We ran PBE0-D3(BJ)//ωB97X-D3(BJ) on the gas-phase dissociative ionization e⁻ + CH3I → CH3 + I⁺ + 2 e⁻ and found that its thermochemical threshold at 0 K is 12.73 eV.

When the splitting of the Si–N linkage of Si(OSiH3)(NH2)2-NHSiH3 (a molecular model of silicon oxynitride) by HF acting with the H3O⁺ cation in aqueous media (with 3 extra waters treated explicitly, 1 mol L⁻¹ preassembled etchant, via an associative path other than the lowest path identified) is calculated with LC-ωPBE-D3(BJ)/SMD//B3LYP-D4 (remark: this method missed its lab check; ωB97M-V's Si-N barriers are far below those from measured etch rates), the Gibbs free energy barrier at 25 °C (largest rise from the reactants or any preceding minimum) is 30.2 kJ mol⁻¹.

We ran LAK on r²SCAN geometries on a Zn atom (bonded to 5 O at 1.96 to 2.27 Å) in a-InGaZnO4 at a low density of 5.24 g/cm³ (quenched sample no. 1, free of defects) (remark: such values missed their lab check; a learned potential made the glass) and found that its ⁶⁷Zn quadrupole coupling constant (C_Q) is -11.0 MHz.

When OH on the clean bixbyite Y2O3(111) surface (intact molecule, surface coverage 0.52 nm^-2) is calculated with r²SCAN+rVV10, the E_def(surface) is 1.94 eV, the adsorbate contribution to the deformation energy is 0.01 eV, the interaction energy between the deformed adsorbate and the deformed surface is -4.45 eV, the dispersion component of the adsorption energy from the nonlocal correlation functional is -0.11 eV, the adsorption ΔZPE is 0.12 eV and the ω_max of the adsorbate (harmonic) is 3827 cm⁻¹.